Q: What does r2SCAN give for Co9Al2Ga (Immm)?
A: The bulk modulus B is 185 GPa.

Q: What does PBEsol give for CaGa3Ge (Cm)?
A: The bulk modulus B is 56 GPa.